According to r2SCAN with half a core hole, a hydroxyl's O at interstitial H (charge +1) in a-InGaZnO4 (cooling rate 3 K/ps) (remark: such values missed their lab check; a learned potential made the glass; some sites include a lasting rearrangement of the glass) has a shift of the onset of the O K-edge absorption (relative to the same atom without the defect, mean over the 3 sites where it's bonded to 2 In) of 1.94 eV, a shift of the onset of the O K-edge absorption (relative to the same atom without the defect, mean over the 5 sites where it's bonded to 2 In and 1 Zn) of 2.05 eV, a shift of the onset of the O K-edge absorption (relative to the same atom without the defect, mean over the 4 sites where it's bonded to 1 In and 1 Ga) of 1.97 eV, a shift of the onset of the O K-edge absorption (relative to the same atom without the defect, mean over the 3 sites where it's bonded to 1 In, 1 Ga and 1 Zn) of 1.73 eV, a shift of the onset of the O K-edge absorption (relative to the same atom without the defect, mean over the 3 sites where it's bonded to 1 In and 1 Zn) of 1.52 eV and a shift of the onset of the O K-edge absorption (relative to the same atom without the defect, mean over the 4 sites where it's bonded to 1 In and 2 Zn) of 1.97 eV.
According to r2SCAN with half a core hole, an O atom (neighbours In at 2.10 Å (which has 5 O), In at 2.11 Å (6 O), In at 2.14 Å (5 O), In at 2.34 Å (6 O); 2.11 Å from the defect) at an O vacancy (charge +2; the missing O was bonded to 4 In; nearest metals In at 2.1 Å, In at 2.4 Å, In at 2.6 Å, In at 3.1 Å and In at 3.1 Å) in amorphous In-Zn oxide (In:Zn = 5:1) (remark: such values missed their lab check; a learned potential made the glass) has a shift of the onset of the O K-edge absorption (relative to the same atom without the defect) of 0.36 eV and a shift of the centroid of the O K-edge absorption (relative to the same atom without the defect) of -0.01 eV.
According to LAK with a full core hole on r2SCAN geometries, an O atom (of a hydroxyl; neighbours In at 2.07 Å (which has 5 O), In at 2.15 Å (6 O); H at 0.989 Å; 0.99 Å from the defect) at interstitial H (charge +1; as a hydroxyl; nearest metals Zn at 2.4 Å, In at 2.6 Å, In at 2.7 Å, In at 2.7 Å and Zn at 3.0 Å) in a-In-Zn-O (cation ratio In:Zn = 2:1) (remark: such values missed their lab check; a learned potential made the glass; includes a lasting rearrangement of the glass) has a shift of the onset of the O K-edge absorption (relative to the same atom without the defect) of 2.17 eV and a shift of the centroid of the O K-edge absorption (relative to the same atom without the defect) of 0.94 eV.
According to r2SCAN with half a core hole, an O atom (of a hydroxyl; neighbours Zn at 2.07 Å (which has 5 O), In at 2.23 Å (6 O), In at 2.30 Å (6 O); H at 0.986 Å; 0.99 Å from the defect) at interstitial H (charge +1; as a hydroxyl; nearest metals In at 2.3 Å, Zn at 2.5 Å, In at 2.6 Å, Zn at 3.0 Å and In at 3.1 Å) in amorphous In-Ga-Zn oxide (In:Ga:Zn = 2:1:3) (remark: such values missed their lab check; a learned potential made the glass) has a shift of the onset of the O K-edge absorption (relative to the same atom without the defect) of 2.10 eV and a shift of the centroid of the O K-edge absorption (relative to the same atom without the defect) of 1.64 eV.